Formula & Space group & Case & Functional & Remark & Result \\
\hline
Ag5Cu4 & Fmmm & (010) surface, 8.1 Å film & optB88-vdW & - & vacuum work function 4.38 eV \\
Pt₂S₂SeTe & Cm & V_S[0] (site 2 of 4), 36-atom supercell, elemental reference states & vdW-DF2 & doubtful: it includes the strain energy of another functional's geometry & formation energy E_f 0.96 eV \\
SrNi2Ge2 & I4/mmm & (101) surface, 7.6 Å film & r2SCAN & - & average DOS within approximately ±0.2 eV of the Fermi level 0.571 states/eV per atom \\
MgNiSi & P4/nmm & (100) surface, 3.8 Å film & HSE06 & - & theoretical VBM–CBM gap 0.00 eV \\
TaPd & P4/mmm & - & mBEEF & - & average DOS within approximately ±0.2 eV of the Fermi level 0.736 states/eV per atom; mean magnitude of the group velocity on the Fermi surface 5.420 10⁵ m/s \\
Pt₄S₄Se₃Te & P3m1 & Cr_Pt (next to 6 Se), substituted fraction x = 1/12 & mTASK & - & average DOS within approximately ±0.4 eV of the Fermi level 0.134 states/eV per atom; spin polarization around the Fermi energy 9.70 %; total spin magnetic moment of the cell 2.881 Bohr magnetons; maximum site-projected spin moment 3.475 Bohr magnetons \\
Cr₃WMo₂C₆ & P3m1 & V_C[0] (site 4 of 6), 48-atom supercell, elemental reference states & r²SCAN+SOC & doubtful: it includes the strain energy of another functional's geometry & formation energy E_f 1.95 eV \\
TaWGe & P31m & Hf_Ta, substituted fraction x = 1/9 & optPBE-vdW & doubtful: it includes the strain energy of another functional's geometry & substitution energy -0.69 eV \\
Ba₂AgCuO₄ & P4/mmm & - & LDA & - & average DOS within approximately ±0.4 eV of the Fermi level 0.369 states/eV per atom; arithmetic mean of the Voigt and Reuss shear moduli 64.68 GPa; isotropic Young's modulus in the Voigt–Reuss–Hill (VRH) scheme 164.5 GPa; single-crystal elastic constant C11 248.7 GPa; single-crystal elastic constant C12 106.7 GPa; single-crystal elastic constant C13 62.34 GPa \\
NiCu(101̄1) & R3̄m & d_slab = 8.5 Å & r²SCAN+rVV10 & - & average DOS within approximately ±0.2 eV of the Fermi level 0.749 states/eV per atom; spin polarization around the Fermi energy -56.47 %; maximum site-projected spin moment 0.853 Bohr magnetons \\
MgSnSi₂O₆ & R3 & two-dimensional structure, 1 monolayer & r²SCAN+rVV10 & doubtful & CBM depth below vacuum 0.66 eV \\
CuSn₂(111) & Fm3̄m & d_slab = 14.8 Å & HSEsol & doubtful & average DOS within approximately ±0.2 eV of the Fermi level 0.402 states/eV per atom \\
ScInGa₂O₆ & Cm & S_O (next to 3 Ga), substituted fraction x = 1/18 & HSE06 & - & a 12.60 Å; length of lattice vector b 3.250 Å; lattice constant c 6.266 Å; average of the 3 shortest interatomic distances from the doping site 2.382 Å; volumetric strain based on volume per atom 3.602 % \\
BaAg₂SiSe₂Te₂ & C2 & V_Ba[0], 32-atom supercell, elemental reference states & r²SCAN+SOC & doubtful: it includes the strain energy of another functional's geometry & formation energy E_f 5.50 eV \\
chalcopyrite zinc germanium arsenide & I4̄2d & - & r2SCAN & - & arithmetic mean of the Voigt and Reuss shear moduli 44.64 GPa; isotropic Young's modulus in the Voigt–Reuss–Hill (VRH) scheme 110.7 GPa; single-crystal elastic constant C11 112.2 GPa; single-crystal elastic constant C12 50.02 GPa; single-crystal elastic constant C13 50.97 GPa; single-crystal elastic constant C33 111.5 GPa \\
CoPdAu₂Sn₄(010) & C2/m & d_slab = 6.2 Å & HSE06 & - & theoretical VBM–CBM gap 0.00 eV \\